amorphous InGaZnO4, In atom (neighbours O at 2.05, 2.12, 2.14 and 2.22 Å; nearest metal Zn at 3.01 Å; 1.94 Å from the defect) with the most spin in its sphere at an O vacancy (charge +1; the missing O was bonded to 3 In; nearest metals In at 1.9 Å, In at 2.0 Å, In at 2.2 Å, Zn at 3.1 Å and In at 3.2 Å) by LAK on r2SCAN geometries (remark: a learned potential made the glass; it may ionize in a larger cell; this form is never the stable one in HSE06) => s-channel spin population in the atom's projector augmented-wave sphere 0.098 electrons, spin-up minus spin-down p occupancy of the atom's PAW sphere 0.067 electrons, local d spin magnetization in the PAW sphere 0.007 electrons